Computed values

Formula  Symmetry  System  Theory  ΔE_sub [eV]
MnRu2As  Fm-3m  cobalt incorporated on the ruthenium sublattice (Co_Ru), substitution level 1/16  SevenNet-l3i5 (machine-learned potential)  0.0